First-principles data

1. diamond cubic Si (space group Fd-3m), interstitial Ru, neutral, 2 unpaired electrons: PBEsol (remark: from a small supercell, whose images affect the defect strongly) direction-independent on-site spring constant k of ruthenium 6.8 eV/Å²